Calculated properties

| compound | system | method | remark | result |
|---|---|---|---|---|
| Ru(CH3NC(CH3)NCH2)(Me-amd) adsorbed on Ru(0001) | Me-amd: N,N'-dimethylacetamidinate | optB88-vdW//rev-vdW-DF2 | the same calculation in rev-vdW-DF2 missed its lab check | ΔE$_{form}$ (ref. Ru(s), CH$_{4}$(g), NH$_{3}$(g), H$_{2}$(g)) 6.58 eV |
| amorphous phase of In-Ga-Zn-O with 1:1:4 cation stoichiometry | Zn atom (bonded to 4 O; 3.86 Å from the defect) at an O vacancy (charge 0; the missing O was bonded to 1 Ga and 3 Zn; nearest metals Zn at 1.5 Å, Ga at 1.6 Å, Zn at 2.2 Å, Zn at 2.6 Å and Zn at 2.8 Å) | LAK on r2SCAN geometries | such values missed their lab check; a learned potential made the glass; includes a lasting rearrangement of the glass | ⁶⁷Zn NMR quadrupolar coupling parameter C_Q 10.9 MHz |
| O-site F in amorphous Ga-Zn mixed oxide ([Ga]:[Zn] = 2:1) | at an O site originally bonded to Ga at 1.85 Å, Ga at 1.92 Å, Zn at 2.20 Å, Zn at 2.24 Å | DD-PBE0 | a learned potential made the glass; not checked against measurements; one site in one model; may include the glass's own relaxation; includes a lasting rearrangement of the glass | charge-state transition level (+/-) under the CBM -0.20 eV |
| dissociative ionization of gaseous MnCl by electron impact to give Mn + Cl⁺ + 2 e⁻ | - | r2SCAN-D4//ωB97X-D3(BJ) | not checked against measurements | minimum energy thermochemically required for the reaction at 0 K 17.12 eV |